Simulation summary

According to TM, Pt substituting for Ir in Ir3Sn7 (Im-3m) (1 in 12) has a density of electronic states g(E) within roughly 0.4 eV on either side of the Fermi level of 0.339 states/eV per atom.
At the DFT-HSE06 level, a neutral Zn vacancy in Zr2AuZn (P4/mmm) (32-atom cell) shows a density of electronic states g(E) within roughly 0.4 eV on either side of the Fermi level of 0.783 states/eV per atom.
According to HISS, a Zn_Ge center in palladium germanide Pd2Ge (No. 139) (substitution level 1/8) has a density of electronic states g(E) within roughly 0.4 eV on either side of the Fermi level of 0.329 states/eV per atom.
At the v2-sregTM level, intermetallic TaIrAl (No. 189) shows a density of electronic states g(E) within roughly 0.4 eV on either side of the Fermi level of 0.423 states/eV per atom.
According to DFT-PBEsol, a neutral In-on-Bi antisite in Au4InBiSb2 (I4/mmm) (32-atom cell) has a density of electronic states g(E) within roughly 0.4 eV on either side of the Fermi level of 0.453 states/eV per atom.
At the DFT-HSE06 level, a neutral In_i center in intermetallic MgZr5In6 (No. 2) (calculated in a cell of 24 atoms) shows a density of electronic states g(E) within roughly 0.4 eV on either side of the Fermi level of 0.430 states/eV per atom.
According to BEEF-vdW, intermetallic LaPdBi2 (No. 12) has a density of electronic states g(E) within roughly 0.4 eV on either side of the Fermi level of 0.583 states/eV per atom.
According to rev-vdW-DF2, the ruthenium platinum palladium silicide Ru3PtPd2Si3 (No. 6) has a density of electronic states g(E) within roughly 0.4 eV on either side of the Fermi level of 0.697 states/eV per atom.
According to r²SCAN-L, a Pb_Sb center (9-fold site) in calcium cobalt antimonide CaCo6Sb4 (No. 187) (substitution level 1/12) has a density of electronic states g(E) within roughly 0.4 eV on either side of the Fermi level of 0.706 states/eV per atom and a spin polarization ratio near the Fermi energy of -12.60 %.
At the rVV10 level, a vanadium-for-molybdenum substitution (site 2 of 3) in Mo3Se6TaTe2 (No. 156) (substitution level 1/9) shows a density of electronic states g(E) within roughly 0.4 eV on either side of the Fermi level of 0.413 states/eV per atom, a spin polarization ratio near the Fermi energy of -0.64 %, a total magnetic moment per cell of 1.108 μB and a highest spin moment of any atom of 0.174 μB.
According to DFT-HSE06, Pd3Au13 (Amm2) has a density of electronic states g(E) within roughly 0.4 eV on either side of the Fermi level of 0.223 states/eV per atom.
According to r²SCAN+rVV10, V substituting for Fe in Sr3Fe2GaO9 (P-3m1) (1 in 6) has a density of electronic states g(E) within roughly 0.4 eV on either side of the Fermi level of 0.104 states/eV per atom, a spin polarization ratio near the Fermi energy of 68.08 %, a total magnetic moment per cell of 18 μB and a highest spin moment of any atom of 3.229 μB.
At the DFT-PBEsol level, ordered Sc3Ga0.25Al0.75 (No. 123) shows a density of electronic states g(E) within roughly 0.4 eV on either side of the Fermi level of 1.278 states/eV per atom.
According to DFT-r2SCAN, a Zr_Nb center in niobium telluride Nb3Te4 (No. 176) (substitution level 1/12) has a density of electronic states g(E) within roughly 0.4 eV on either side of the Fermi level of 0.401 states/eV per atom.
At the DFT-PBEsol level, cubic MgO4Ti2 shows a density of electronic states g(E) within roughly 0.4 eV on either side of the Fermi level of 0.573 states/eV per atom.
According to DFT-HSE06, a neutral B_i center in intermetallic MgTi2Rh3 (No. 123) (calculated in a cell of 24 atoms) has a density of electronic states g(E) within roughly 0.4 eV on either side of the Fermi level of 0.349 states/eV per atom.
At the vdW-DF2 level, a Pt_Ir center in intermetallic MgYIr4 (No. 216) (25% Pt doping) shows a density of electronic states g(E) within roughly 0.4 eV on either side of the Fermi level of 0.869 states/eV per atom.
At the DFT-r2SCAN level, a neutral Ta vacancy (15-fold site) in Ta4Cr3 (P6/mmm) (28-atom cell) shows a density of electronic states g(E) within roughly 0.4 eV on either side of the Fermi level of 0.889 states/eV per atom.
At the r²SCAN+SOC level, intermetallic LaRh6Sn4 (No. 187) shows a density of electronic states g(E) within roughly 0.4 eV on either side of the Fermi level of 0.462 states/eV per atom.
At the DFT-r2SCAN level, intermetallic CoPd2Ni5 (No. 160) shows a density of electronic states g(E) within roughly 0.4 eV on either side of the Fermi level of 1.130 states/eV per atom, a spin polarization ratio near the Fermi energy of -72.40 % and a highest spin moment of any atom of 1.984 μB.
According to HSE03, BaO6RuSrTi (No. 216) has a density of electronic states g(E) within roughly 0.4 eV on either side of the Fermi level of 0.187 states/eV per atom, a spin polarization ratio near the Fermi energy of -100 % and a highest spin moment of any atom of 1.295 μB.
At the DFT-HSE06 level, intermetallic HgMoNi2 (No. 123) shows a density of electronic states g(E) within roughly 0.4 eV on either side of the Fermi level of 0.543 states/eV per atom, a Voigt–Reuss–Hill shear modulus of 63.86 GPa, a Hill-averaged Young's modulus of 171.4 GPa, a stiffness matrix element C11 of 291.0 GPa, a stiffness matrix element C12 of 135.6 GPa and a stiffness matrix element C13 of 142.8 GPa.
At the HISS level, the iron cobalt hafnium silicide FeCoHfSi2 (No. 119) shows a density of electronic states g(E) within roughly 0.4 eV on either side of the Fermi level of 0.248 states/eV per atom.
According to DFT-PBEsol, V substituting for Mo (next to 6 Ge and 4 Si) in WMo2Ge3Si3 (Cm) (1 in 6) has a density of electronic states g(E) within roughly 0.4 eV on either side of the Fermi level of 0.239 states/eV per atom.